Computed values

compound  space group  case  method  remark  result
amorphous Ta45C30N25  -  melt-quenched, atoms at rest  LDA + Kubo-Greenwood on PBEsol geometries  the same calculation in r2SCAN missed its lab check on glasses; the true value may be far higher, owing to localization; some light atoms bonded to each other; a learned potential made the glass  residual resistivity ρ_0 286 μΩ-cm
amorphous Ti30Si45C25  -  melt-quenched, atoms at rest  LDA + Kubo-Greenwood on PBEsol geometries  the same calculation in r2SCAN missed its lab check on glasses; glasses richer in Si come out far too low; some light atoms bonded to each other; not fully relaxed; a learned potential made the glass  residual resistivity ρ_0 188 μΩ-cm
CoSi2  Fm-3m, no. 225  C atoms randomly occupying interstitial sites, 2.9 per 100 lattice sites, begun on the site that a DFT search chose, atoms at rest, averaged over directions  LDA + Kubo-Greenwood on PBEsol geometries  not checked against measurements; the interstitials may not be on their most stable site; another site could change it twofold or more  residual resistivity ρ_0 27.6 μΩ-cm; concentration-normalised residual resistivity of the defects 9.5 μΩ cm per % of sites
Mo  Im-3m, no. 229  random distribution of Cl on the Mo sublattice, 6.0 per 100 lattice sites, atoms at rest, averaged over directions  PBEsol + Kubo-Greenwood  -  residual resistivity ρ_0 50.7 μΩ-cm; concentration-normalised residual resistivity of the defects 8.5 μΩ cm per % of sites
TiN  Fm-3m  randomly placed Ta atoms on Ti sites, 12.0 per 100 lattice sites, or 24% of the Ti sites, atoms at rest, averaged over directions  PBEsol + Kubo-Greenwood  spin-orbit coupling, which is left out, could raise it  residual resistivity ρ_0 3.5 μΩ-cm; concentration-normalised residual resistivity of the defects 0.29 μΩ cm per % of sites
AlNi  Pm-3m, no. 221  random distribution of Pd on the Ni sublattice, 25.0 per 100 lattice sites, or 50% of the Ni sites, atoms at rest, averaged over directions  PBEsol + Kubo-Greenwood  -  residual resistivity ρ_0 3.5 μΩ-cm; concentration-normalised residual resistivity of the defects 0.14 μΩ cm per % of sites
NiSi  Pnma, no. 62  random distribution of Ti on the Ni sublattice, 12.0 per 100 lattice sites, or 24% of the Ni sites, atoms at rest, averaged over directions  r²SCAN + Kubo-Greenwood on PBEsol geometries  the lattice partly rebuilt itself on relaxing; a cell changed shape, which a film might not allow  residual resistivity ρ_0 200 μΩ-cm; concentration-normalised residual resistivity of the defects 17 μΩ cm per % of sites
amorphous Ti54Al36O10  -  melt-quenched, atoms at rest  LDA + Kubo-Greenwood on PBEsol geometries  the same calculation in r2SCAN missed its lab check on glasses; a learned potential made the glass  residual resistivity ρ_0 198 μΩ-cm
Al2Pt  Fm-3m, no. 225  random distribution of Pt on the Al sublattice, 5.8 per 100 lattice sites, or 9% of the Al sites, atoms at rest, averaged over directions  r²SCAN + Kubo-Greenwood on PBEsol geometries  spin-orbit coupling, which is left out, would probably raise it  residual resistivity ρ_0 31.8 μΩ-cm; concentration-normalised residual resistivity of the defects 5.5 μΩ cm per % of sites
amorphous Co65Mo35  -  melt-quenched, begun with parallel moments, atoms at rest, two spin channels in parallel  r²SCAN + Kubo-Greenwood on PBEsol geometries  the same calculation in PBEsol missed its lab check on glasses; spin mixing could raise it; this functional tends to overestimate metals' moments; a learned potential made the glass  residual resistivity ρ_0 129 μΩ-cm
AlZr3  Pm-3m, no. 221  random distribution of Al on the Zr sublattice, 5.8 per 100 lattice sites, or 8% of the Zr sites, atoms at rest, averaged over directions  r²SCAN + Kubo-Greenwood on PBEsol geometries  -  residual resistivity ρ_0 119 μΩ-cm; concentration-normalised residual resistivity of the defects 21 μΩ cm per % of sites
Ta  Im-3m, no. 229  random distribution of Sb on the Ta sublattice, 12.0 per 100 lattice sites, atoms at rest, averaged over directions  r²SCAN + Kubo-Greenwood on PBEsol geometries  -  residual resistivity ρ_0 88.5 μΩ-cm; concentration-normalised residual resistivity of the defects 7.4 μΩ cm per % of sites
W  Im-3m  randomly placed Mo atoms on W sites, 25.0 per 100 lattice sites, atoms at rest, averaged over directions  LDA + Kubo-Greenwood on PBEsol geometries  the extrapolation to zero broadening is over 20% unsure; spin-orbit coupling, which is left out, would probably raise it  residual resistivity ρ_0 1.1 μΩ-cm; concentration-normalised residual resistivity of the defects 0.044 μΩ cm per % of sites
amorphous Ru36Si24N40  -  melt-quenched, atoms at rest  r²SCAN + Kubo-Greenwood on PBEsol geometries  this method missed its lab check on glasses; the true value may be far higher, owing to localization; glasses richer in Si come out far too low; some light atoms bonded to each other; its elements have begun to separate, so it may depend on the cell's size; quenched so fast that a real film may be bonded otherwise; not fully relaxed; a learned potential made the glass  residual resistivity ρ_0 423 μΩ-cm
Al3Pt2  P-3m1, no. 164  disorder due to antisite defects, long-range order parameter 0.00, where 1 is ordered and 0 random, atoms at rest, averaged over directions  LDA + Kubo-Greenwood on PBEsol geometries  not checked against measurements; the lattice partly rebuilt itself on relaxing; a cell changed shape, which a film might not allow; not fully relaxed  residual resistivity ρ_0 155 μΩ-cm